Computed values

PbLi2Na2Sb2, (10-11) surface slab, thickness: approx. 8 Å, indexing: ordered cell
functional: r²SCAN
computed band gap: 0.65 eV

GaAl5PAs2Sb3 in Cm, #8
functional: PBEsol
computed band gap: 0.63 eV